When L21 Ru₂MnSb is calculated with HSE, the computed band gap is 0.00 eV.

We ran GW (G0W0@r2SCAN) on Cd₄BeSe₅ (I4̄) and found that its computed band gap is 2.23 eV.

When Na₃Ag₂HP₄O₁₄ (P1̄) is calculated with HSE, the computed band gap is 2.40 eV.

We ran r2SCAN+rVV10 on RbPaI₂Br₈ (P1̄) and found that its computed band gap is 1.63 eV.